First-principles data

bare Si(100) p(2×2) surface with tilted dimers, Si atom (bonded to 3 H and N) of intact adsorbed SiH3(NEt2), 0.85 nm⁻² coverage by r2SCAN on r2SCAN+rVV10 geometries (remark: at best metastable, as a reacted form is lower) → ground-state partial charge on Si from Bader analysis 2.60 e, Si Bader charge (core-hole state, incl. hole charge) 1.75 e, increase in the adsorbate's Bader electron population with the core hole (an overestimate of the charge transfer) 0.41
dried amorphous SiO2, with strained, exposed Si and 1.4 free OH per nm², surface Si atom (bonded to 3 O, and to C of the adsorbate; 1.2 Å below the adsorbate-free surface's top heavy atom) beside reacted C2H4 (inserted into a surface Si-O bond), coverage 0.69 per nm² by r2SCAN on r2SCAN+rVV10 geometries (remark: one small patch, and a learned potential made the glass; the surface is metastable, as it has a lower form; other products may be lower) → ground-state partial charge on Si from Bader analysis 3.10 e, Si Bader charge (core-hole state, incl. hole charge) 2.92 e
bare NiSi (010) substrate (Pnma axes, b < a, c), Si atom (in C3H9Si; bonded to 3 C, and to Si of the surface) of reacted SiMe3Cl (split into C3H9Si (on Si) and Cl (on Si)), 0.89 nm⁻² coverage by r2SCAN on r2SCAN+rVV10 geometries (remark: the thin slab distorts; the surface is metastable, as it has a lower form; other products may be lower) → ground-state partial charge on Si from Bader analysis 2.32 e, Si Bader charge (core-hole state, incl. hole charge) 1.02 e, increase in the adsorbate's Bader electron population with the core hole (an overestimate of the charge transfer) 1.16
4H-silicon carbide, N_C-B_C associate, 4H polytype, charge 0, on the C site with 4 Si at 1.89 Å and the C site with 4 Si at 1.88 to 1.90 Å, atom: Si with 2 C at 1.88 Å, 1 B at 1.89 Å and 1 N at 1.95 Å, 1.9 Å from the defect by DFT-r2SCAN → ground-state q_Bader(Si) 2.56 e, defect-induced change in the Bader charge on silicon -0.17 e
beta-silicon nitride [No. 176], V_N-C_Si associate, charge state -1, at the N site coordinated by 3 Si at 1.73–1.74 Å by DFT-r2SCAN (remark: the vacancy's electrons may be shared out unevenly) → average partial charge from Bader analysis of 2 silicon atoms 2.9 Å away from the defect center 3.06 e, Bader effective charge of an individual Si atom at a distance of 3.1 Å from the defect center 3.07 e, Bader effective charge of an individual N atom at a distance of 3.3 Å from the defect center -2.30 e, Bader effective charge of an individual Si atom at a distance of 3.4 Å from the defect center 3.07 e, Bader effective charge of an individual Si atom at a distance of 3.6 Å from the defect center 3.07 e, Bader effective charge of an individual N atom at a distance of 3.7 Å from the defect center -2.31 e